{"formula": "OH-terminated α-cristobalite SiO2(101) with 4.9 single Si-OH groups per nm²", "case": "band of the O-H stretch of weakly hydrogen-bonded OH bonded to Si (the higher in wavenumber of 2 such; 2 modes per cell) at the reacting site before the step O-H* + Si(nPr)(OMe)3 → O-Si(OMe)3* + C3H8, 1.6 nm² cell", "xc": "r2SCAN+rVV10", "remark": "not checked against measurements", "infrared intensity per cell for polarization perpendicular to the surface [km/mol]": 7.2}